We ran MACE-MPA-0 (machine-learned potential) on NdIrSi3 [I4mm, #107] and found that its cell volume per atom is 18.0 Å^3/atom.
When SrAl2Po4 [I422] is calculated with PET-MAD-S 1.6 (machine-learned potential), the cell volume per atom is 36.3 Å^3/atom.